trigonal SnGeSi [P3m1], Ga on the Ge site (GaGe) (next to 3 Ge and 1 Sn), 1 in 8; PET-OMat-S (machine-learned potential); substitution energy -0.03 eV
trigonal ordered Mg0.25Zn0.75O [P3m1], Ga on the Zn site (GaZn) (site 1 of 3), 1 in 12; DFT (PBEsol) (remark: doubtful: it includes the strain energy of another functional's geometry); substitution energy -0.21 eV
trigonal TiSn2Se6 [P-3m1], Sb on the Sn site (SbSn), 1 in 8; PBE+D3(BJ); substitution energy 0.67 eV
tetragonal YBi2O4Br [P4/mmm], S on the Br site (SBr), 1 in 4; MACE-MPA-0 (machine-learned potential); substitution energy 2.19 eV